Relaxed structures from a DFT study of Sr on B's site in Al7BN8 (Cm)

They can include metastable forms and reference structures, such as a clean host or a free molecule. Learned potentials proposed many of the starting structures, and made any amorphous part.

A periodic cell (Al42B5N48Sr, charge -1), relaxed in r2SCAN with forces of up to 0.19 eV/Å left:
96
Lattice="9.7657 0 0.0055 4.8829 -9.1373 0.0027 -0.0177 0 -10.5579" pbc="T T T"
Al 9.745 -6.084 -10.551
Al 4.861 -3.055 -10.554
Al 5.01 -6.076 -10.539
N 12.91 -6.088 -10.539
N 8.028 -3.051 -10.542
Al 9.893 -3.063 -10.536
Al 0.026 -0.001 -10.544
N 3.113 -0.001 -10.497
Al 5.005 0 -10.547
N 10.43 -7.595 -9.713
Al 12.267 -7.59 -9.692
Al 7.389 -7.524 -9.739
Al 2.507 -1.617 -9.741
N 5.545 -1.543 -9.717
Al 7.382 -1.55 -9.695
N 5.495 -7.624 -9.621
Al 2.494 -4.618 -9.629
N 10.373 -4.601 -9.616
N 5.49 -4.538 -9.618
Al 7.377 -4.522 -9.626
N 10.379 -1.514 -9.618
N 8.154 -7.16 -8.128
N 3.271 -1.976 -8.129
Al 4.798 -7.571 -7.87
Al 9.947 -7.514 -7.924
Al 5.065 -1.624 -7.927
Al 9.679 -1.568 -7.868
N 12.67 -7.471 -7.823
N 3.025 -4.818 -7.78
Al 4.925 -4.581 -7.847
Al 9.81 -4.557 -7.844
N 7.909 -4.322 -7.777
N 7.785 -1.669 -7.827
Sr 7.467 -9.136 -7.061
N 5.541 -6.112 -7.006
B 12.204 -6.097 -7.006
Al 7.389 -5.956 -7.021
N 10.609 -6.044 -6.976
Al 2.507 -3.184 -7.025
N 5.727 -3.094 -6.979
B 7.321 -3.045 -7.008
N 10.425 -3.025 -7.004
N 0.229 0 -7.018
N 5.42 -0.001 -6.993
Al 7.388 -0.002 -6.969
N 12.774 -6.103 -5.386
N 7.891 -3.036 -5.388
Al 4.897 -6.108 -5.278
N 7.993 -6.109 -5.263
Al 9.88 -6.087 -5.252
Al 4.998 -3.053 -5.254
N 3.111 -3.032 -5.267
Al 9.779 -3.032 -5.276
N 7.875 -0.001 -5.18
Al 9.74 -0.001 -5.214
Al 4.966 0 -5.139
N 3.166 -0.002 -4.794
Al 2.501 -4.554 -4.385
N 5.503 -4.603 -4.365
Al 7.383 -4.586 -4.381
N 10.385 -4.536 -4.363
N 5.484 -7.607 -4.343
N 10.414 -7.574 -4.312
Al 12.257 -7.61 -4.321
N 5.531 -1.564 -4.315
Al 7.374 -1.53 -4.324
N 10.367 -1.532 -4.341
Al 7.381 -7.556 -4.233
Al 2.498 -1.585 -4.237
Al 4.959 -7.623 -2.559
Al 9.836 -7.581 -2.558
N 7.929 -4.67 -2.555
Al 4.96 -4.567 -2.59
Al 9.842 -4.572 -2.587
N 3.047 -4.471 -2.558
Al 4.953 -1.557 -2.561
Al 9.844 -1.515 -2.557
N 12.816 -7.743 -2.49
N 7.936 -1.398 -2.493
N 7.922 -7.417 -2.429
N 3.039 -1.723 -2.433
N 5.705 0 -1.75
N 5.705 -6.081 -1.737
B 7.362 -6.056 -1.713
N 10.439 -6.068 -1.707
Al 12.277 -6.086 -1.699
B 2.478 -3.084 -1.716
N 5.555 -3.069 -1.709
Al 7.393 -3.055 -1.701
N 10.587 -3.056 -1.734
N 0.687 0 -1.711
Al 2.528 -0.002 -1.702
B 7.359 -0.002 -1.719
N 7.865 -6.01 -0.2
N 2.982 -3.131 -0.203
N 7.916 -0.002 -0.133

A periodic cell (Al42B5N48Sr, charge +1, atomic moments summing to 1.5 μB), relaxed in r2SCAN with forces of up to 0.13 eV/Å left:
96
Lattice="9.7657 0 0.0055 4.8829 -9.1373 0.0027 -0.0177 0 -10.5579" pbc="T T T"
Al 5 0 -10.552
Al 5.011 -6.074 -10.543
N 12.914 -6.104 -10.539
Al 9.896 -3.063 -10.54
N 8.032 -3.035 -10.542
Al 0.014 -0.002 -10.548
N 3.111 0 -10.49
Al 7.38 -7.524 -9.777
Al 2.501 -1.615 -9.773
N 10.408 -7.585 -9.702
Al 12.253 -7.598 -9.708
N 5.523 -1.551 -9.704
Al 7.368 -1.542 -9.71
N 5.5 -7.63 -9.608
Al 2.496 -4.637 -9.639
N 10.378 -4.597 -9.615
N 5.495 -4.54 -9.617
Al 7.378 -4.501 -9.638
N 10.383 -1.507 -9.604
N 8.143 -7.136 -8.126
N 3.256 -1.992 -8.12
Al 4.775 -7.512 -7.901
Al 9.967 -7.512 -7.917
Al 5.076 -1.627 -7.919
Al 9.654 -1.626 -7.898
N 12.664 -7.501 -7.812
N 3.041 -4.828 -7.786
Al 4.945 -4.593 -7.849
Al 9.832 -4.545 -7.846
N 7.928 -4.316 -7.786
N 7.775 -1.645 -7.815
Sr 7.438 -9.131 -7.143
N 5.551 -6.122 -6.997
B 12.208 -6.086 -6.985
N 10.611 -6.042 -6.975
Al 7.387 -5.914 -6.986
Al 2.507 -3.221 -6.992
N 5.727 -3.097 -6.98
B 7.323 -3.051 -6.99
N 10.433 -3.014 -6.994
N 0.159 0.001 -7.005
N 5.365 0.001 -6.996
Al 7.296 -0.004 -6.965
N 12.772 -6.101 -5.394
N 7.887 -3.04 -5.396
Al 4.897 -6.1 -5.265
N 8.003 -6.105 -5.257
N 3.121 -3.037 -5.261
Al 9.778 -3.04 -5.263
Al 9.887 -6.089 -5.237
Al 5.004 -3.052 -5.241
N 7.9 -0.002 -5.221
Al -0.006 -0.002 -5.132
Al 4.919 -0.003 -5.136
N 3.109 -0.003 -4.873
Al 2.507 -4.552 -4.368
N 5.51 -4.602 -4.363
Al 7.389 -4.588 -4.364
N 10.393 -4.537 -4.361
N 5.486 -7.595 -4.334
N 10.415 -7.594 -4.323
Al 12.26 -7.608 -4.325
N 5.533 -1.546 -4.326
Al 7.377 -1.533 -4.327
N 10.37 -1.545 -4.332
Al 7.384 -7.554 -4.234
Al 2.502 -1.588 -4.239
Al 9.847 -7.586 -2.559
Al 4.972 -4.564 -2.587
Al 9.854 -4.575 -2.585
Al 4.964 -1.554 -2.562
N 12.823 -7.75 -2.501
Al 4.966 -7.62 -2.546
N 7.942 -4.676 -2.541
N 3.059 -4.466 -2.545
Al 9.851 -1.519 -2.543
N 7.943 -1.392 -2.504
N 7.932 -7.425 -2.43
N 3.048 -1.716 -2.434
N 5.717 -6.081 -1.73
B 7.369 -6.058 -1.714
N 10.452 -6.073 -1.714
Al 12.287 -6.091 -1.707
B 2.483 -3.084 -1.719
N 5.57 -3.065 -1.715
Al 7.404 -3.05 -1.709
N 10.601 -3.058 -1.727
N 0.689 0 -1.701
Al 2.529 -0.003 -1.707
N 5.708 0 -1.745
B 7.359 -0.002 -1.73
N 7.88 -6.001 -0.185
N 2.997 -3.136 -0.186
N 7.904 -0.002 -0.134
Al 9.78 -6.07 -0.014
Al 4.895 -3.066 -0.016

A periodic cell (Al42B5N48Sr, charge +3), relaxed in r2SCAN with forces of up to 0.25 eV/Å left:
96
Lattice="9.7657 0 0.0055 4.8829 -9.1373 0.0027 -0.0177 0 -10.5579" pbc="T T T"
Al 9.833 -9.111 -10.533
Al 14.575 -9.083 -10.51
Al 4.98 -6.06 -10.506
Al 9.75 -6.062 -10.54
N 12.885 -6.08 -10.478
Al 9.763 -3.092 -10.467
Al 4.83 -3.04 -10.532
N 7.937 -3.011 -10.532
Al 7.389 -7.404 -9.822
N 10.382 -7.572 -9.69
Al 7.28 -1.52 -9.698
N 10.358 -1.509 -9.702
N 5.516 -7.614 -9.618
Al 12.219 -7.562 -9.627
Al 2.457 -4.619 -9.554
N 10.346 -4.585 -9.588
N 5.462 -4.518 -9.599
Al 7.334 -4.48 -9.606
N 5.372 -1.527 -9.593
Sr 2.352 -0.4 -8.219
N 8.082 -7.292 -8.11
Al 4.848 -7.52 -7.863
Al 9.902 -7.507 -7.903
Al 9.591 -1.608 -7.899
N 12.748 -7.359 -7.809
Al 4.945 -4.578 -7.82
Al 9.816 -4.54 -7.818
N 7.909 -4.335 -7.761
N 7.714 -1.662 -7.833
N 3.048 -4.676 -7.745
Al 5.419 -1.509 -7.743
N 0.216 -0.02 -7.077
N 10.566 -9 -7.022
Al 12.449 -9.038 -6.965
N 5.54 -6.087 -6.966
B 12.196 -6.095 -6.984
Al 7.38 -6.018 -7.041
N 10.61 -6.02 -6.973
B 7.327 -3.09 -6.957
N 10.46 -2.978 -6.996
N 5.713 -3.125 -6.9
Al 2.493 -3.252 -6.723
N 3.598 -1.568 -6.733
N 3.441 -0.81 -5.702
N 7.9 -3.021 -5.398
N 12.743 -6.155 -5.338
Al 4.862 -6.111 -5.266
N 8.017 -6.055 -5.299
Al 9.884 -6.095 -5.257
Al 9.778 -3.038 -5.26
Al 0.04 -0.028 -5.26
Al 5.167 -0.012 -5.297
Al 4.997 -3.121 -5.151
N 7.941 -0.011 -5.16
N 3.118 -3.255 -5.007
Al 7.393 -4.526 -4.385
Al 12.243 -7.662 -4.304
N 5.525 -7.649 -4.339
N 10.348 -7.631 -4.328
N 5.525 -4.663 -4.298
N 10.341 -4.555 -4.322
N 5.535 -1.548 -4.325
Al 7.397 -1.522 -4.316
N 10.405 -1.543 -4.337
Al 7.275 -7.221 -4.188
Al 12.197 -4.712 -4.245
Al 2.489 -1.717 -4.216
Al 9.874 -7.57 -2.553
Al 9.779 -4.593 -2.568
Al 4.959 -1.453 -2.563
Al 9.843 -1.504 -2.572
N 3.108 -1.253 -2.564
N 12.824 -7.77 -2.474
Al 4.948 -7.637 -2.533
N 7.968 -7.238 -2.514
Al 4.962 -4.556 -2.536
N 7.893 -4.593 -2.539
N 7.952 -1.389 -2.478
N 3.01 -4.572 -2.44
Al 7.437 -8.82 -1.838
N 10.62 -9.104 -1.709
B 12.226 -9.124 -1.687
N 5.697 -6.077 -1.712
N 10.436 -6.06 -1.695
B 7.351 -5.924 -1.714
N 10.65 -3.079 -1.655
N 5.486 -3.004 -1.701
Al 7.33 -2.998 -1.698
N 0.723 -0.029 -1.653
Al 12.258 -6.203 -1.615
B 2.356 -3.598 -1.539
Al 2.101 -1.556 -0.424
N 7.879 -5.918 -0.22
N 2.961 -3.191 -0.217
N 7.956 -9.065 -0.068
N 12.733 -9.115 -0.09

A periodic cell (Al42B5N48Sr, charge +3, atomic moments summing to 1.4 μB), relaxed in r2SCAN with forces of up to 0.25 eV/Å left:
96
Lattice="9.7657 0 0.0055 4.8829 -9.1373 0.0027 -0.0177 0 -10.5579" pbc="T T T"
Al 9.843 -9.119 -10.534
Al 14.597 -9.082 -10.517
Al 4.987 -6.061 -10.521
Al 9.754 -6.072 -10.547
N 12.891 -6.08 -10.482
Al 4.844 -3.051 -10.539
Al 9.779 -3.103 -10.479
N 7.954 -3.031 -10.549
Al 7.391 -7.416 -9.823
Al 7.308 -1.521 -9.763
N 10.393 -7.58 -9.696
N 10.373 -1.516 -9.697
N 5.517 -7.61 -9.625
Al 12.227 -7.564 -9.637
Al 2.464 -4.621 -9.56
N 10.353 -4.595 -9.59
N 5.475 -4.525 -9.606
Al 7.346 -4.496 -9.617
N 5.402 -1.538 -9.612
N 8.1 -7.264 -8.13
Sr 2.357 -0.35 -8.132
Al 4.839 -7.505 -7.879
Al 9.912 -7.514 -7.91
N 7.684 -1.646 -7.866
Al 9.569 -1.614 -7.923
N 12.734 -7.341 -7.809
N 3.056 -4.646 -7.753
Al 4.952 -4.577 -7.83
Al 9.821 -4.545 -7.823
N 7.921 -4.34 -7.763
Al 5.646 -1.537 -7.783
N 0.134 -0.02 -7.094
N 10.53 -9.03 -7.011
Al 12.477 -9.022 -6.954
N 5.537 -6.087 -6.97
B 12.186 -6.102 -6.973
Al 7.379 -6.02 -7.045
N 10.611 -6.022 -6.969
N 10.457 -2.965 -7.004
N 5.722 -3.139 -6.907
B 7.318 -3.146 -6.939
Al 2.473 -3.268 -6.704
N 3.508 -1.432 -6.472
N 3.203 -0.533 -5.571
N 7.899 -3.034 -5.405
N 12.742 -6.152 -5.342
Al 4.87 -6.113 -5.265
N 8.011 -6.066 -5.306
Al 9.876 -6.1 -5.255
Al 9.775 -3.038 -5.258
Al 0.039 -0.033 -5.257
Al 5.104 -0.037 -5.277
Al 4.979 -3.088 -5.177
N 7.939 -0.016 -5.153
N 3.099 -3.223 -4.997
N 5.529 -7.653 -4.354
Al 7.375 -4.55 -4.394
Al 12.233 -7.666 -4.307
N 10.343 -7.64 -4.338
Al 7.313 -7.323 -4.252
N 5.504 -4.641 -4.316
N 10.341 -4.556 -4.33
N 5.537 -1.551 -4.325
Al 7.387 -1.527 -4.315
N 10.394 -1.55 -4.327
Al 12.195 -4.708 -4.245
Al 2.479 -1.691 -4.165
Al 4.959 -7.636 -2.553
Al 9.873 -7.58 -2.56
N 7.894 -4.608 -2.557
Al 9.781 -4.601 -2.574
Al 4.969 -1.463 -2.564
Al 9.846 -1.508 -2.559
N 12.83 -7.767 -2.486
N 7.965 -7.265 -2.541
Al 4.963 -4.557 -2.546
N 7.956 -1.395 -2.48
N 3.117 -1.277 -2.514
N 3.01 -4.564 -2.444
Al 7.44 -8.833 -1.817
N 10.626 -9.109 -1.713
B 12.232 -9.121 -1.701
N 5.699 -6.08 -1.728
N 10.438 -6.069 -1.703
B 7.352 -5.936 -1.738
N 10.648 -3.093 -1.66
N 5.497 -3.014 -1.705
Al 7.337 -3.013 -1.713
N 0.723 -0.022 -1.661
Al 12.262 -6.202 -1.621
B 2.36 -3.585 -1.547
Al 2.137 -1.557 -0.367
N 7.881 -5.934 -0.24
N 2.971 -3.203 -0.218
N 12.754 -9.108 -0.107
N 7.966 -9.077 -0.037

A periodic cell (Al42B5N48Sr, atomic moments summing to 0.8 μB), relaxed in r2SCAN with forces of up to 0.24 eV/Å left:
96
Lattice="9.7657 0 0.0055 4.8829 -9.1373 0.0027 -0.0177 0 -10.5579" pbc="T T T"
Al 0.026 -0.002 -10.552
Al 5.017 -6.075 -10.546
N 12.919 -6.099 -10.541
Al 9.9 -3.064 -10.543
N 8.036 -3.043 -10.543
N 3.117 -0.002 -10.493
Al 5.008 0 -10.546
Al 2.519 -1.621 -9.751
N 10.428 -7.59 -9.704
Al 12.262 -7.596 -9.706
Al 7.4 -7.521 -9.739
N 5.545 -1.548 -9.712
Al 7.378 -1.545 -9.71
N 5.501 -7.63 -9.618
Al 2.497 -4.628 -9.642
N 10.377 -4.6 -9.618
N 5.496 -4.539 -9.621
Al 7.383 -4.516 -9.635
N 10.387 -1.509 -9.613
N 8.125 -7.185 -8.109
N 3.259 -1.981 -8.123
Al 4.787 -7.509 -7.903
Al 9.91 -7.513 -7.927
Al 4.94 -4.581 -7.852
Al 5.046 -1.629 -7.932
Al 9.662 -1.625 -7.901
N 12.676 -7.494 -7.811
N 3.034 -4.831 -7.788
Al 9.821 -4.559 -7.848
N 7.918 -4.317 -7.779
N 7.786 -1.644 -7.816
Sr 2.502 -0.023 -7.089
N 5.009 -9.132 -7.011
N 5.547 -6.11 -6.998
N 10.615 -6.056 -6.983
B 12.206 -6.091 -6.993
Al 7.399 -5.955 -7.017
Al 2.514 -3.199 -7.019
N 5.735 -3.086 -6.986
B 7.325 -3.055 -6.997
N 10.43 -3.023 -6.998
N 5.369 -0.002 -6.999
Al 7.287 -0.001 -6.969
N 12.773 -6.105 -5.387
N 7.891 -3.036 -5.391
Al 4.897 -6.096 -5.271
N 8.002 -6.102 -5.263
Al 9.886 -6.092 -5.25
N 3.121 -3.038 -5.269
Al 5.006 -3.049 -5.253
Al 9.779 -3.044 -5.268
N 7.885 -0.002 -5.215
Al 14.621 -9.136 -5.138
Al 4.921 -0.001 -5.144
N 3.125 -0.002 -4.835
Al 2.508 -4.553 -4.376
N 5.51 -4.597 -4.366
Al 7.39 -4.589 -4.374
N 10.394 -4.541 -4.364
N 5.488 -7.598 -4.344
N 10.41 -7.591 -4.319
Al 12.252 -7.609 -4.325
N 5.527 -1.548 -4.322
Al 7.369 -1.533 -4.329
N 10.372 -1.539 -4.344
Al 7.39 -7.552 -4.237
Al 2.508 -1.588 -4.239
Al 4.967 -7.62 -2.554
Al 9.844 -7.583 -2.556
N 7.939 -4.672 -2.551
Al 4.969 -4.564 -2.59
Al 9.851 -4.575 -2.588
N 3.058 -4.471 -2.554
Al 4.962 -1.556 -2.558
Al 9.851 -1.519 -2.552
N 12.822 -7.748 -2.502
N 7.942 -1.394 -2.505
N 7.93 -7.425 -2.433
N 3.046 -1.718 -2.435
N 5.713 -6.08 -1.739
B 7.373 -6.06 -1.716
N 10.449 -6.071 -1.71
Al 12.285 -6.088 -1.705
B 2.488 -3.082 -1.721
N 5.566 -3.067 -1.714
Al 7.402 -3.055 -1.708
N 10.597 -3.056 -1.736
N 0.69 0 -1.712
Al 2.531 -0.001 -1.696
N 5.71 0.001 -1.747
B 7.363 -0.003 -1.731
N 7.872 -6.012 -0.198
N 2.991 -3.133 -0.202
N 7.918 -0.003 -0.135
Al 9.771 -6.082 -0.003
Al 4.89 -3.06 -0.007

A periodic cell (Al42B5N48Sr, charge +2, atomic moments summing to 2.2 μB), relaxed in r2SCAN with forces of up to 0.12 eV/Å left:
96
Lattice="9.7657 0 0.0055 4.8829 -9.1373 0.0027 -0.0177 0 -10.5579" pbc="T T T"
Al 5.016 -6.075 -10.545
N 12.92 -6.101 -10.542
Al 9.9 -3.065 -10.543
N 8.038 -3.041 -10.544
Al 0.015 -0.004 -10.549
N 3.116 -0.003 -10.487
Al 5.005 -0.003 -10.549
Al 7.377 -7.536 -9.782
Al 2.496 -1.611 -9.775
N 10.414 -7.587 -9.702
Al 12.262 -7.597 -9.714
N 5.53 -1.553 -9.705
Al 7.376 -1.547 -9.715
N 5.503 -7.632 -9.615
Al 2.501 -4.636 -9.643
N 10.385 -4.598 -9.617
N 5.501 -4.542 -9.619
Al 7.382 -4.505 -9.64
N 10.384 -1.51 -9.612
N 8.145 -7.156 -8.119
N 3.254 -1.973 -8.117
Al 4.785 -7.517 -7.906
Al 9.989 -7.513 -7.918
Al 4.949 -4.594 -7.854
Al 9.838 -4.546 -7.852
Al 5.09 -1.629 -7.924
Al 9.664 -1.622 -7.904
N 12.667 -7.5 -7.815
N 3.046 -4.824 -7.789
N 7.935 -4.323 -7.787
N 7.778 -1.65 -7.816
Sr 2.588 -0.001 -7.07
N 5.551 -6.124 -7
B 12.211 -6.085 -6.981
N 10.614 -6.041 -6.973
Al 7.382 -5.912 -6.985
Al 2.502 -3.221 -6.996
N 5.728 -3.099 -6.98
B 7.325 -3.051 -6.988
N 10.433 -3.015 -6.997
N 0.178 0 -7.009
N 5.367 -0.001 -6.995
Al 7.317 -0.006 -6.971
N 12.771 -6.103 -5.395
N 7.884 -3.041 -5.397
Al 4.896 -6.101 -5.271
N 8.004 -6.11 -5.26
N 3.12 -3.035 -5.265
Al 9.776 -3.04 -5.27
Al 9.89 -6.082 -5.24
Al 5.004 -3.061 -5.245
N 7.879 -0.003 -5.215
Al 4.998 -0.001 -5.144
Al 9.736 -0.002 -5.138
N 3.152 -0.002 -4.77
Al 2.506 -4.557 -4.37
N 5.511 -4.607 -4.365
Al 7.388 -4.585 -4.363
N 10.392 -4.533 -4.363
N 5.491 -7.605 -4.342
N 10.408 -7.589 -4.315
Al 12.261 -7.604 -4.32
N 5.523 -1.553 -4.319
Al 7.376 -1.537 -4.322
N 10.373 -1.536 -4.341
Al 7.368 -7.503 -4.202
Al 2.484 -1.64 -4.212
Al 4.974 -4.564 -2.587
Al 9.857 -4.577 -2.585
N 12.824 -7.749 -2.503
Al 4.965 -7.624 -2.545
Al 9.863 -7.585 -2.543
N 7.943 -4.683 -2.543
N 3.061 -4.462 -2.549
Al 4.979 -1.556 -2.546
Al 9.849 -1.517 -2.543
N 7.943 -1.394 -2.505
N 7.947 -7.435 -2.419
N 3.062 -1.704 -2.428
N 5.721 -6.085 -1.735
B 7.365 -6.05 -1.716
N 10.458 -6.07 -1.711
Al 12.291 -6.087 -1.706
B 2.478 -3.095 -1.718
N 5.575 -3.07 -1.714
Al 7.408 -3.055 -1.707
N 10.605 -3.055 -1.734
N 0.694 -0.001 -1.705
Al 2.53 -0.003 -1.69
N 5.715 -0.001 -1.742
B 7.365 -0.002 -1.728
N 7.888 -6.011 -0.183
N 3 -3.131 -0.193
N 7.908 -0.003 -0.139
Al 9.786 -6.07 -0.012
Al 4.899 -3.069 -0.014

A periodic cell (Al105B14N120Sr, charge -1), relaxed in r2SCAN with forces of up to 0.10 eV/Å left:
240
Lattice="9.7746 -9.1373 5.2844 -9.7746 -9.1373 -5.2844 4.8652 -9.1373 -10.5552" pbc="T T T"
N -1.643 -20.277 -13.413
N -1.643 -16.272 -13.413
Al -4.985 -16.67 -13.167
Al 0.032 -22.866 -13.124
Al 0.032 -13.684 -13.124
Sr -2.379 -18.275 -12.357
N 0.858 -21.367 -12.264
N 0.481 -18.275 -12.275
N -4.247 -15.227 -12.279
N 0.858 -15.183 -12.264
Al -2.398 -15.066 -12.29
N 2.992 -21.332 -10.665
N 2.992 -15.218 -10.665
N -1.929 -12.174 -10.664
Al -4.917 -15.237 -10.56
Al -0.037 -12.182 -10.554
N 3.116 -24.361 -10.534
Al 0.112 -21.318 -10.529
Al 4.877 -21.329 -10.541
N 3.087 -18.275 -10.539
N -1.779 -15.246 -10.539
Al 0.112 -15.231 -10.529
Al 4.877 -15.22 -10.541
N 3.116 -12.188 -10.534
Al 4.87 -9.138 -10.525
Al 0.03 -18.274 -10.418
N -1.764 -18.274 -10.072
Al 2.435 -10.707 -9.659
N 5.492 -25.901 -9.619
Al 2.473 -22.871 -9.639
N 5.498 -22.825 -9.623
N 0.653 -19.816 -9.602
Al 2.507 -19.784 -9.629
N 5.468 -19.817 -9.626
Al 2.507 -16.765 -9.629
N -4.309 -16.733 -9.629
N 0.652 -16.733 -9.602
N 5.468 -16.732 -9.626
N -4.287 -13.74 -9.645
Al -2.406 -13.735 -9.639
N 0.59 -13.676 -9.631
Al 2.474 -13.679 -9.639
N 5.498 -13.724 -9.623
N 0.57 -10.684 -9.645
N 5.492 -10.649 -9.619
Al -2.415 -16.681 -9.503
Al 4.932 -22.839 -7.851
Al -4.822 -13.699 -7.865
Al 0.046 -13.724 -7.851
Al 4.933 -13.711 -7.851
Al -4.818 -10.669 -7.863
Al 4.79 -10.742 -7.882
N 3.016 -22.944 -7.801
N 7.893 -22.569 -7.769
N 7.904 -19.887 -7.792
Al 0.054 -19.821 -7.84
Al 4.937 -19.779 -7.842
Al 9.819 -19.8 -7.844
N 3.028 -19.667 -7.785
N 3.028 -16.883 -7.785
Al 4.937 -16.77 -7.842
Al 0.054 -16.729 -7.84
N 7.904 -16.663 -7.792
Al 9.819 -16.749 -7.844
N 7.893 -13.98 -7.769
N -1.862 -13.828 -7.796
N 3.016 -13.605 -7.8
N 2.92 -10.881 -7.826
N -6.736 -10.779 -7.814
Al 0.087 -10.64 -7.847
N -1.842 -10.532 -7.795
N 2.92 -7.393 -7.826
N -1.868 -16.555 -7.694
N 0.644 -21.325 -6.972
Al 2.483 -21.312 -6.972
N 5.679 -21.305 -7.008
B 7.33 -21.285 -7.011
N 10.415 -21.31 -6.983
N 0.796 -18.275 -7.007
B 2.441 -18.275 -6.995
N 5.525 -18.275 -6.979
Al 7.361 -18.275 -6.965
N 10.58 -18.275 -6.999
B 7.331 -15.264 -7.011
N -4.086 -15.226 -7.001
B -2.437 -15.235 -6.957
N 0.644 -15.225 -6.972
Al 2.483 -15.238 -6.972
N 5.68 -15.245 -7.008
N 10.415 -15.24 -6.983
Al 7.377 -12.346 -7.005
B -7.31 -12.22 -7.024
N -4.228 -12.187 -7.013
Al -2.388 -12.181 -6.984
N 0.779 -12.203 -7.004
B 2.397 -12.19 -7.018
N 5.527 -12.185 -6.994
N -4.061 -9.136 -7.028
B -2.415 -9.137 -7.007
N 0.717 -9.137 -7
Al 2.623 -9.137 -6.976
N 4.99 -9.137 -7.022
N -6.784 -12.239 -5.523
N 2.964 -18.274 -5.398
N 12.735 -18.275 -5.368
N -1.925 -15.213 -5.354
N 7.845 -15.238 -5.38
N 2.952 -12.175 -5.4
N -1.854 -9.137 -5.43
N 2.953 -6.098 -5.4
N 3.127 -21.318 -5.25
Al 4.867 -18.275 -5.265
Al 9.864 -18.274 -5.251
Al -0.023 -15.227 -5.26
N 3.127 -15.231 -5.25
Al 5.005 -15.23 -5.25
Al 9.738 -15.23 -5.27
Al -4.882 -12.178 -5.292
N -1.755 -12.199 -5.258
Al 0.108 -12.201 -5.252
Al 4.857 -12.174 -5.276
N 7.995 -12.166 -5.255
Al -4.73 -9.138 -5.264
Al 0.04 -9.137 -5.293
Al 0.107 -6.074 -5.252
Al 5.005 -21.319 -5.25
Al 0.114 -18.275 -5.245
N 7.996 -18.275 -5.244
N -6.633 -9.137 -5.228
N 2.983 -9.137 -5.157
Al 4.83 -9.137 -5.188
Al -7.257 -10.748 -4.48
Al -7.257 -7.527 -4.48
Al 2.486 -19.827 -4.363
N 5.491 -19.772 -4.353
N 5.491 -16.777 -4.353
Al 2.486 -16.722 -4.362
N 10.344 -16.728 -4.36
Al 12.209 -16.705 -4.375
Al 2.485 -13.733 -4.379
N 5.487 -13.671 -4.361
Al 7.368 -13.677 -4.355
N -4.187 -10.682 -4.421
Al -2.335 -10.678 -4.398
N -4.188 -7.593 -4.421
Al -2.336 -7.596 -4.398
Al 2.485 -4.541 -4.378
N 0.603 -19.822 -4.349
Al 7.374 -19.764 -4.348
Al -2.4 -16.782 -4.35
Al 7.374 -16.785 -4.348
N 0.602 -16.728 -4.349
N -4.299 -13.676 -4.347
Al -2.411 -13.661 -4.348
N 0.609 -13.735 -4.349
N 10.364 -13.736 -4.347
N 0.559 -10.655 -4.336
Al 2.429 -10.651 -4.328
N 5.465 -10.679 -4.345
N 0.559 -7.62 -4.336
Al 2.429 -7.622 -4.329
N 0.609 -4.539 -4.35
Al 7.359 -10.73 -4.22
Al -4.721 -10.772 -2.656
Al -4.721 -7.504 -2.656
Al 0.073 -16.765 -2.568
Al 9.861 -16.771 -2.562
Al 4.956 -16.741 -2.578
N 3.033 -13.806 -2.55
Al 0.071 -13.693 -2.577
Al 4.952 -13.711 -2.58
Al 9.82 -13.688 -2.568
Al 0.037 -10.668 -2.558
Al 4.931 -10.65 -2.559
Al 0.037 -7.607 -2.558
Al 4.931 -7.623 -2.559
Al 0.071 -4.582 -2.578
N 3.033 -4.468 -2.55
N -1.846 -16.882 -2.507
N 7.932 -16.879 -2.511
N 3.038 -16.633 -2.529
N -1.839 -13.583 -2.514
N 7.912 -13.583 -2.512
N -1.88 -10.771 -2.513
N 3.019 -10.536 -2.5
N 3.019 -7.738 -2.501
N -1.88 -7.504 -2.513
N -1.839 -4.692 -2.515
N 7.906 -10.855 -2.41
N 0.661 -18.275 -1.693
Al 2.507 -18.275 -1.696
Al -2.385 -15.229 -1.703
N 0.816 -15.223 -1.742
B 2.465 -15.192 -1.739
N 5.546 -15.224 -1.729
Al 7.386 -15.23 -1.7
N 10.553 -15.209 -1.72
B 12.172 -15.221 -1.734
B -2.421 -12.217 -1.693
N 0.651 -12.18 -1.708
Al 2.492 -12.182 -1.697
N 5.688 -12.184 -1.716
B 7.337 -12.176 -1.673
Al -2.469 -9.137 -1.698
N 0.81 -9.137 -1.728
B 2.443 -9.137 -1.704
N 5.537 -9.136 -1.707
Al 7.381 -9.137 -1.684
B -2.421 -6.058 -1.694
N 0.65 -6.094 -1.708
Al 2.492 -6.092 -1.697
N 0.816 -3.052 -1.742
Al -2.385 -3.046 -1.703
N 2.99 -15.173 -0.239
N 7.85 -12.199 -0.07
N 2.975 -9.137 -0.112
Al 0.127 -15.22 0.018
Al 4.892 -15.234 -0.008
N 8.019 -15.212 0.026
N 3.124 -12.172 0.031
Al 5.001 -12.184 0.035
Al 9.751 -12.185 0.025
Al 0.108 -9.137 0.022
Al 4.876 -9.137 0.012
N 8.011 -9.137 0.047
N 3.124 -6.102 0.03
Al 5.001 -6.091 0.035
Al 0.127 -3.054 0.018
Al 7.363 -13.75 0.937
Al 2.515 -13.674 0.921
N 5.475 -13.736 0.938
Al 2.488 -10.683 0.923
N 5.492 -10.635 0.933
Al 7.375 -10.63 0.935
Al 2.488 -7.591 0.923
N 5.493 -7.64 0.933
Al 2.515 -4.601 0.921
Al 9.848 -10.647 2.716
N 7.929 -10.531 2.777
B 7.345 -9.138 3.578
